Calculations on one impact of a neutral 25 eV H atom on reconstructed F-terminated a-SiO2 surface (0 K slab, normal-incidence trajectory whose line lies 0.56 Å from F 1.4 Å under the top and 0.92 Å from Si 2.3 Å under the top) with r2SCAN molecular dynamics (remark: not checked against measurements; one trajectory, not a mean; a learned potential made the glass) yield a kinetic energy of the reflected H of 10.77 eV, a share of its energy that the reflected H keeps of 43.1 %, an exit angle of the reflected H (from the normal) of 53 degrees and a scattering angle of the reflected H (from its incident direction) of 127 degrees.